Computed values

With DFT-HSE06, we obtain for the B$_\text{i}$ (q = 0) defect in In1 Mg1 Pd14 (P4/mmm) (32-atom cell, from the pure elements) (remark: doubtful: it includes the strain energy of another functional's geometry) a formation energy of -1.0 eV. Calculations on the Sr$_\text{Mg}$ (q = 0) defect in Al8 Mg1 Sr3 (R3m) (48-atom cell, from the pure elements) with LAK (remark: doubtful: it includes the strain energy of another functional's geometry) yield a formation energy of -1.2 eV. With PET-OMat-S (machine-learned potential), we obtain for Fe2PtPdNi2 (P4/mmm) a volume of 13 Å³/atom. Calculations on the Al$_\text{In}$ defect in Fe1 In2 Y6 (P$\bar{6}$2m) (1 in 6) with DFT-PBEsol (remark: doubtful: this method may have relaxed the cell to another structure than the given one) yield a substitution energy of 0.4 eV. With DFT-HSE06, we obtain for the Al$_\text{Cu}$ defect in Cu1 H2 O6 Se2 (P2$_{1}$/c) (1 in 4) (remark: not the ground state; doubtful: it includes the strain energy of another functional's geometry) a substitution energy of -3.7 eV. With DFT-HSE06, we obtain for ordered Hf$_{1.5}$Zr$_{0.5}$Ni$_{3}$ (Cm) a density of states within about 0.4 eV of the Fermi level of 0.659 states/eV per atom and an energy of mixing from Zr2Ni3 and Hf2Ni3 in the Cmce structure of -2.828 meV/atom. Calculations on Cu1 Mg1 Pd1 Zr1(110) (F$\bar{4}$3m) (13.6 Å film) with mBEEF yield a work function of 3.8 eV. Calculations on Al2 Ga1 N6 Sc3 (Pm) with DFT-r2SCAN yield a lattice constant a of 5.287 Å, a lattice constant b of 3.055 Å and a lattice constant c of 7.486 Å. With DFT-PBEsol, we obtain for the V$_\text{Zr}$ (q = 0) defect in Au1 In1 Sn1 Zr1 (Pmmm) (32-atom cell) a density of states within about 0.4 eV of the Fermi level of 0.424 states/eV per atom. With r2SCAN+rVV10, we obtain for the Pb$_\text{In}$ defect (site 5 of 7) in In7 P6 Sb1 (Cm) (1 in 21) a calculated gap between filled and empty levels of 0.000 eV. With r2SCAN+rVV10, we obtain for the Cd$_\text{Ga}$ defect in Ag1 F6 Fr2 Ga1 (Fm$\bar{3}$m) (1 in 4) (remark: doubtful: it includes the strain energy of another functional's geometry) a substitution energy of 3.2 eV. Calculations on the W$_\text{Mo}$ defect (site 2 of 4) in Mo7 Ta1 (R$\bar{3}$m) (1 in 28) with r2SCAN+SOC yield a substitution energy of 0.0 eV. With DFT-r2SCAN, we obtain for Sn substituting for Pd in TiPd2 (I4/mmm) (1 in 18) a density of states within about 0.4 eV of the Fermi level of 0.510 states/eV per atom. With DFT-HSE06, we obtain for the Zn$_\text{Fe}$ defect in iron(III) fluoride (I4$_{1}$/amd) (1 in 8) (remark: doubtful: the run may have ended in a false, metastable or unconverged electronic or spin state) a calculated widest gap near the Fermi level of 1.514 eV, a calculated gap between filled and empty levels of 1.514 eV and a net spin moment of the cell of 8 μB. With LDA+U, we obtain for O substituting for N (site 6 of 7) in HfTi3Cr3N7 (I4mm) (14.3% O) (remark: not the ground state) a density of states within about 0.4 eV of the Fermi level of 0.368 states/eV per atom, a spin polarisation near the Fermi level of 19.14 %, a net spin moment of the cell of 9.174 μB and a largest spin moment on one atom of 3.412 μB. With HSE06+BSE, we obtain for Sn2O3 (R-3) a reflectance at 589 nm of 17.44 % and a refractive index at 589 nm of 2.434. With r2SCAN+rVV10, we obtain for the Ru$_\text{S}$ defect (site 2 of 3) in hafnium trisulfide (P2$_{1}$/m) (4.17% Ru) a lattice constant a of 5.119 Å, a lattice constant b of 3.613 Å, a lattice constant c of 8.966 Å, a mean distance from the doped site to its nearest neighbour of 2.257 Å and a change in volume per atom of 0.643 %. With PBEsol+DMFT, we obtain for CuNiO2 (I4122) a largest lasting moment of a d shell in the paramagnet of 1.800 μB and a largest instantaneous moment of a d shell of 1.855 μB. With DFT-r2SCAN, we obtain for Cs2 H2 S4 Th1(110) (P$\bar{1}$) (13.1 Å film) an electron affinity of 1.9 eV. With DFT-r2SCAN, we obtain for Ga2 S1 Si1 (I$\bar{4}$2d) (remark: doubtful) a hole mass (harmonic mean over directions) of 0.607 m_e. Calculations on HfNb2Zr3GeSi2 (Amm2) with AM05 yield a density of states within about 0.4 eV of the Fermi level of 0.536 states/eV per atom. Calculations on Si substituting for Ga in Cu2GaAlO4 (P-3m1) (1 in 4) with DFT-r2SCAN yield a substitution energy of 0.0 eV. With r2SCAN+D3(BJ), we obtain for TiTe2 (P63mc) a lattice constant a of 3.772 Å and a lattice constant c of 13.38 Å. With DFT-HSE06, we obtain for the C$_\text{Ge}$ defect in germanium diselenide (I$\bar{4}$2d) (1 in 10) a substitution energy of 3.4 eV.